Computed values

| crystal | space group | system | theory | remark | substitution energy [eV] |
|---|---|---|---|---|---|
| SrZrO3 | Pnma | In substituting for Zr, 1 in 8 | PBEsol | - | 7.75 |
| delafossite YCuO$_2$ | #166 | Mn substitutional on Cu, 1 in 7 | LDA | doubtful: it includes the strain energy of another functional's geometry | 0.72 |
| Ti$_2$V$_2$GeSi | #99 | Mo substitutional on vanadium, 1 in 8 | rev-vdW-DF2 | doubtful: it includes the strain energy of another functional's geometry | 0.27 |
| Ca$_2$AgAl$_7$ intermetallic | #99 | Li substitutional on Ag, 1 in 4 | r2SCAN | - | 0.62 |
| Ge6SSeTe4 | P3m1 | P_S center, 1/4 substitution | LDA | doubtful: it includes the strain energy of another functional's geometry | 1.05 |
| TaCo2P2 | P-3m1 | Te substituting for P, 1 in 12 | PBEsol | - | 3.21 |
| strontium calcium tin telluride (SrCaSn$_2$Te$_4$) | #10 | Bi substitutional on Sn (site 1 of 2), 1 in 8 | PBEsol | - | 1.18 |
| AgIn$_6$Au$_5$Sn$_3$ intermetallic | #1 | Ga substitutional on In (site 1 of 6), 1 in 12 | PBEsol | - | 0.15 |